crystal	symmetry	system	method	surface energy γ [J m-2]
CuZnTe2	I-42d, No. 122	(111)-oriented surface	r2SCAN+rVV10	0.56
Ag2ZnSiTe4	I-4, No. 82	(101)-oriented surface, another cut of the same face	r2SCAN+rVV10	0.43
Ni5GaAs	P4/mmm, No. 123	(112)-oriented surface, spin polarization neglected	r²SCAN	1.70
Ag2CdSnTe3S	P1, No. 1	(100)-oriented surface	r²SCAN	0.25
YMoFe11	Imm2, No. 44	(100)-oriented surface	r²SCAN	2.22
boron triiodide (BI3)	P63/m, No. 176	(30-32)-oriented surface	r2SCAN+rVV10	0.13
Mg2SeS	P-4m2	(201) surface	r²SCAN	0.76
Rh4InAs3	Pm, No. 6	(102)-oriented surface	r²SCAN	1.27
Cs3HSe2O8	C2/m	(001) surface	r²SCAN	0.13
Li6MgGa2	R-3m, No. 166	(10-14)-oriented surface	r²SCAN	0.66
MnFeAl12	Amm2, No. 38	(110)-oriented surface	r²SCAN	1.32
Sc2WO6	P42/mnm, No. 136	(201)-oriented surface	r²SCAN	1.21